{"compound": "Pt3SeS5", "space_group": "P3m1", "system": "+1.5% biaxial strain in the (0001) plane", "method": "rev-vdW-DF2", "mean atomic volume [Å3/atom]": 18.6}
{"compound": "Ta5Nb2Ru7", "space_group": "P4/mmm", "system": "+1.5% (001) biaxial strain", "method": "MACE-MPA-0 (machine-learned potential)", "mean atomic volume [Å3/atom]": 16.4}